| crystal | space group | system | theory | remark | result | measured |
|---|---|---|---|---|---|---|
| ZnSeO3 (zinc selenite) | Pnma | - | r²SCAN | - | net magnetization 0.00 μB per atom | - |
| AlGa2InO6 | C2/c | - | DD-RSH-CAM with spin-orbit coupling | - | calculated DD-RSH-CAM Eg(min. direct) − Eg(fundamental) 0.04 eV | - |
| MoO3 (molybdic oxide) | P6_3 | - | r2SCAN+U | - | ΔHf -1.89 eV atom⁻¹ | MoO3 (Pnma): formation enthalpy = -712 kJ/mol (298 K) |
| (NH4)3Ti4O6F7 | C2 | - | r2SCAN+rVV10 | - | ΔHf -2.00 eV atom⁻¹ | - |
| Ca2Si3O8 | P2_1/c | - | HSE06 | - | calculated electronic band gap 6.37 eV | - |
| Bi2Sr2O7 | Imma | - | r²SCAN | - | cell volume per atom 15.2 Å³/atom | - |
| Bi15NdSbOSe10 | Pm | (001) slab | r²SCAN | on the Se side of (001), O next to Nd, H to Nd and O | r2SCAN activation energy for dissociation of adsorbed H2O 0.22 eV; ETS(H2O dissociation, r²SCAN) -0.7 eV | - |
| Pt4Cu3NaO12 | Im-3 | - | r²SCAN | - | cell volume per atom 10.4 Å³/atom | - |
| RhY3C4 | C2/m | - | r2SCAN+rVV10 | - | shear modulus 43 GPa; elastic modulus 116 GPa | - |
| CaLaAlGeTe2 | R-3m | (0001) surface | r2SCAN+rVV10 | - | IP 6.05 eV | - |
| Li4TeO5 | P-1 | - | HSE06 | - | calculated smallest direct band-gap energy Eg,dir 5.22 eV; volumetric mass density 4.28 g/cm³; energy relative to competing phases -34 meV atom⁻¹ | - |
| MgRu16Zn2Si | C2/m | - | r²SCAN | - | cell volume per atom 13.9 Å³/atom | - |